Calculated properties

Q: What does transition-state theory on rev-vdW-DF2//r2SCAN+rVV10 give for the reaction O-H* + HfCp(NMe2)3 → O-Hf(C5H5)(NMe2)2* + HNMe2 (HfCp(NMe2)3 = (cyclopentadienyl)tris(dimethylamido)hafnium) at a full inhibitor layer of benzotriazole (bound by benzotriazole + OH* → C6H4N3* + H2O; 4.2 per nm²) on amorphous HfO2 with 6.7 OH per nm² (1.19 nm² cell, gas at 10 Pa) (remark: not checked against measurements; a surface atom is drawn up, over an unknown barrier; from a constrained structure, not a true saddle; one patch of a glass that a learned potential made; with estimated vibrations)?
A: The log10 of the rate constant of the reaction from the adsorbed state in s⁻¹ (250 °C) is -34.2.